Simulation summary

Sr$_2$Bi$_2$O$_7$ (#74) was studied in DFT (PBEsol), where its lowest optical phonon frequency at Γ (imaginary shown as negative) equals 40.83 cm⁻¹.

Within DFT (PBEsol), CuYTe$_2$ (#122) (using the CuInTe$_2$ cell parameters) is found to have a lowest optical phonon frequency at Γ (imaginary shown as negative) of -26.23 cm⁻¹.

Zn2Hg4Se5Te (P3m1) (+2% biaxial strain in the (10-10) plane) was studied in DFT (r2SCAN), where its lowest optical phonon frequency at Γ (imaginary shown as negative) equals 17.43 cm⁻¹.

Within DFT (PBEsol), Ga3Al2N5 (I-4m2) (at 4 GPa) is found to have a lowest optical phonon frequency at Γ (imaginary shown as negative) of 138.3 cm⁻¹, a mean κ$_{lat}$ (T = 300 K) of 107.4 W m⁻¹ K⁻¹, an in-plane (⊥ c) lattice thermal conductivity at 300 K of 128.4 W m⁻¹ K⁻¹ and an orientation-averaged phonon thermal conductivity at 300 K for isotopically pure material of 117.7 W m⁻¹ K⁻¹. Experiment gives Al0.4Ga0.6N (alloy, P63mc) a thermal conductivity of 25 W/(m K) (300 K, 0.7 um thick HVPE film on sapphire, 3-omega).

Within HSE06+D3(BJ), C$_2$I$_4$S$_2$ (#14) is found to have a lowest optical phonon frequency at Γ (imaginary shown as negative) of 12.57 cm⁻¹.

Within rVV10, Ga$_2$Se$_2$Te (#166) (ε$_{biax}$ = +0.5% in the (0001) plane) is found to have a lowest optical phonon frequency at Γ (imaginary shown as negative) of -50.31 cm⁻¹.

Pb$_2$GeSeTe$_2$ (#44) was studied in PET-OMat-S (machine-learned potential), where its lowest optical phonon frequency at Γ (imaginary shown as negative) equals -77.36 cm⁻¹.

Within DFT (PBEsol), PdNi$_2$Sn (#123) is found to have a lowest optical phonon frequency at Γ (imaginary shown as negative) of 119.7 cm⁻¹.

Within DFT (r2SCAN), Sr$_6$Ca$_2$N$_4$Se (#160) (ε$_{biax}$ = -0.8% in the (0001) plane) is found to have a lowest optical phonon frequency at Γ (imaginary shown as negative) of 57.39 cm⁻¹.

Ti$_3$Rh (#225) was studied in DFT (r2SCAN) (remark: not the ground state), where its lowest optical phonon frequency at Γ (imaginary shown as negative) equals 179.4 cm⁻¹.

Within PET-OMat-S (machine-learned potential), Ni$_2$B (#140) (pressurized to 8 GPa) is found to have a lowest optical phonon frequency at Γ (imaginary shown as negative) of 140.2 cm⁻¹.

Within GAM, RbAgTe (#194) is found to have a lowest optical phonon frequency at Γ (imaginary shown as negative) of 39.76 cm⁻¹.

AgZn$_2$InSe$_4$ (#121) (ε$_{biax}$ = -4.5% in the (001) plane) was studied in hybrid DFT (HSE06), where its lowest optical phonon frequency at Γ (imaginary shown as negative) equals 44.41 cm⁻¹.

O (Cmme) was studied in rVV10 (remark: doubtful: it relaxed to a cell whose proportions differ from the given one's by over 8%), where its lowest optical phonon frequency at Γ (imaginary shown as negative) equals 108.9 cm⁻¹.

Within hybrid DFT (HSE06), ScIrNiIn (#216) is found to have a lowest optical phonon frequency at Γ (imaginary shown as negative) of 121.2 cm⁻¹.

Within DFT (PBEsol), Sc$_2$Zr$_2$Ag (#139) is found to have a lowest optical phonon frequency at Γ (imaginary shown as negative) of 82.65 cm⁻¹.

Within DFT (PBEsol), Ge$_7$Si (#8) (under +4.5% shear between [100] and [010]) is found to have a lowest optical phonon frequency at Γ (imaginary shown as negative) of 58.28 cm⁻¹.

Sn$_5$Si$_2$C (#156) was studied in hybrid DFT (HSE06), where its lowest optical phonon frequency at Γ (imaginary shown as negative) equals 34.99 cm⁻¹.

TaGe$_2$ (#139) was studied in PET-OMat-S (machine-learned potential), where its lowest optical phonon frequency at Γ (imaginary shown as negative) equals 144.5 cm⁻¹.

Zr$_2$CrAu (#225) was studied in DFT (r2SCAN) (remark: doubtful: a missing or small moment may come from starting with too little spin, or none), where its lowest optical phonon frequency at Γ (imaginary shown as negative) equals 132.4 cm⁻¹.

CaHfPt2Sn (I-4m2) (on the lattice of CaTiPt2Sn) was studied in PET-OMat-S (machine-learned potential), where its lowest optical phonon frequency at Γ (imaginary shown as negative) equals 83.93 cm⁻¹.

Within DFT (PBEsol), VNb$_2$ (#139) is found to have a lowest optical phonon frequency at Γ (imaginary shown as negative) of 172.2 cm⁻¹.

TiPSe (#71) was studied in DFT (r2SCAN), where its lowest optical phonon frequency at Γ (imaginary shown as negative) equals 134.8 cm⁻¹.

PbGe$_2$Te$_3$ (#8) was studied in DFT (r2SCAN), where its lowest optical phonon frequency at Γ (imaginary shown as negative) equals 46.69 cm⁻¹.

CdZn$_3$O$_4$ (#160) (ε$_{biax}$ = -2.4% in the (11-20) plane) was studied in DFT (r2SCAN), where its lowest optical phonon frequency at Γ (imaginary shown as negative) equals 33.73 cm⁻¹.

CaZrO3 (R-3) was studied in MACE-MPA-0 (machine-learned potential), where its lowest optical phonon frequency at Γ (imaginary shown as negative) equals 149.3 cm⁻¹.

W$_5$Fe (#123) was studied in DFT (r2SCAN), where its lowest optical phonon frequency at Γ (imaginary shown as negative) equals 89.44 cm⁻¹.

Heusler Co$_2$FeSi (-3.6% axial strain along [001] at fixed cross-section) was studied in DFT (PBEsol), where its lowest optical phonon frequency at Γ (imaginary shown as negative) equals 216.9 cm⁻¹.

Within hybrid DFT (HSE06), BaCa2S3 (Immm) is found to have a lowest optical phonon frequency at Γ (imaginary shown as negative) of 90.01 cm⁻¹.

Within PET-MAD-S 1.6+D3(BJ) (machine-learned potential), LiAgZnSiSe4 (I-4) is found to have a lowest optical phonon frequency at Γ (imaginary shown as negative) of 52.07 cm⁻¹.

K$_2$HfCl$_4$Br$_2$ (#87) was studied in r2SCAN+D3(BJ)-ATM, where its lowest optical phonon frequency at Γ (imaginary shown as negative) equals 35.62 cm⁻¹, its average high-frequency dielectric constant equals 2.955, its polarization-averaged long-wavelength refractive index equals 1.719 and its birefringence (n$_e$ − n$_o$) equals 0.043.

Within vdW-DF2, Na$_2$InGaTe$_4$ (#121) is found to have a lowest optical phonon frequency at Γ (imaginary shown as negative) of 36.15 cm⁻¹.